Compound & Case & Method & Remark & log10 k_des (s⁻¹) at 200 °C & log10 k_des (s⁻¹) at 300 °C & log10 k_des (s⁻¹) at 400 °C \\
\hline
AlH₂(acac)/Cu(111) adsorption system & acac: acetylacetonate & detailed balance with unit sticking on optB88-vdW//rev-vdW-DF2 & the same calculation in rev-vdW-DF2 missed its lab check on binding energies; some starts fell apart, so it may be short-lived & 3.5 & 6.0 & 7.7 \\
HI adsorbed on Si-terminated ZrSi2(021) (axes c < a < b) & - & detailed balance with unit sticking on optB88-vdW//rev-vdW-DF2 & the same calculation in rev-vdW-DF2 missed its lab check on binding energies & 10.0 & 10.8 & 11.4 \\
SiH(CH₃)₃ adsorbed on the Mo(110) surface & - & detailed balance with unit sticking on r2SCAN+rVV10//rev-vdW-DF2 & the same calculation in rev-vdW-DF2 missed its lab check on binding energies; some starts fell apart, so it may be short-lived & 10.1 & 11.0 & 11.6 \\
CH₃CCH on Ni-terminated δ-Ni₂Si(100), indexed with b < a < c & - & detailed balance with unit sticking on optB88-vdW//rev-vdW-DF2 & the same calculation in rev-vdW-DF2 missed its lab check on binding energies & -2.1 & 1.2 & 3.5 \\
N2H4 adsorbed on Ir(211) & - & detailed balance with unit sticking on rev-vdW-DF2 & this method missed its lab check on binding energies & -4.2 & -0.5 & 2.0 \\
dmbd adsorbed on Ru(0001) & dmbd: 2,3-dimethylbutadiene & detailed balance with unit sticking on RPBE//rev-vdW-DF2 & the same calculation in rev-vdW-DF2 missed its lab check on binding energies & 10.8 & 12.2 & 13.1 \\
atomic Br adsorbed on Si-terminated TiSi(210) (axes b < c < a) & - & detailed balance with unit sticking on rev-vdW-DF2 & this method missed its lab check on binding energies & -20.2 & -14.3 & -10.1 \\
Al(C₂H₅)Cl₂ on Al/Ni-terminated NiAl(110) & - & detailed balance with unit sticking on optB88-vdW//rev-vdW-DF2 & the same calculation in rev-vdW-DF2 missed its lab check on binding energies & 0.0 & 3.0 & 5.0 \\